Computed values

* SiO2 glass of ordinary density modelled by the bond-switching method, reaction Si-O + HBr → Si-Br + H-O of one molecule with one Si-O bond, at one 1.61 Å bond picked as typical, with the attacked Si bonded to 4 O, and the leaving O to 2 Si at an angle of 146° to the bond, at the transition state: r2SCAN+rVV10 (remark: the glass is a bond-switching model; the attacked bond doesn't fully break) imaginary wavenumber with the rest of the glass held still 66 cm-1, distance from the attacked Si to the leaving O 1.78 Å, distance from the attacked Si to the molecule's Br 2.71 Å, distance from the molecule's Br to the transferred H 1.80 Å, distance from the leaving O to the transferred H 1.07 Å
* (0001)-oriented wurtzite Al0.67Sc0.33N between short-circuited titanium-terminated TiN(111) electrodes, 8 cation planes thick, ordered alloy with zigzag chains of the rarer cation, rock-salt TiN strained to fit the film, single domain, with Y in place of all the outermost cations at its top interface, polarized toward the top interface: TASK on r2SCAN+rVV10 geometries (remark: not checked against measurements; the electrode is strained by up to 5.6%; an interface reacted) out-of-plane electric field in the film (negative if it opposes the polarization) 1.8 MV/cm
* β-Si3N4 [P63/m], H on N's site, 2c (on the threefold axis) N site, charge -2, H relaxed off the site, like an interstitial beside a vacancy, no free-carrier scattering, 1e20 defects/cm³: PBEsol (partly with r2SCAN force constants) + T-matrix and Boltzmann transport (remark: the same calculation in r2SCAN missed its lab check on dopants that give free carriers; the defect's scattering is probably a little low; this method makes the pure crystal's conductivity far too high; rough, as an atom is too loosely held to be harmonic) lattice thermal conductivity at 300 K (perpendicular to c) 59.9 W/(m K), lattice thermal conductivity at 300 K (along c) 114 W/(m K)
* reaction Al(C2H5)2(acac)* → Al(C2H5)2* + acac* on Al/Cu-terminated θ-CuAl2(101), acac: acetylacetonate: rev-vdW-DF2 (remark: the barrier may be far too high, as the path may not begin at the reactant's lowest pose; DFT didn't follow the whole path) Al-O distance in the transition state (breaking bond) 1.81 Å, magnitude of the transition state's imaginary frequency (rigid slab) 69 cm-1, net Bader charge on the adsorbate in the transition state -1.39 e, zero-point correction to the forward barrier -0.03 eV